formula & space group & method & result \\
\hline
VO2Te & C2/m & r2SCAN+U+rVV10 & V atomic magnetic moment μ(V) 0.92 μB; O atomic magnetic moment μ(O) -0.05 μB \\
Ba3Rh2RuO9 & R3m & r2SCAN meta-GGA & Ru atomic magnetic moment μ(Ru) 1.28 μB \\
MnCr₄V₃ & P4/mmm, No. 123 & r2SCAN meta-GGA & Mn atomic magnetic moment μ(Mn) -3.20 μB \\
BaNi2Sn & Pmmn & r2SCAN meta-GGA & Ni atomic magnetic moment μ(Ni) 0.06 μB \\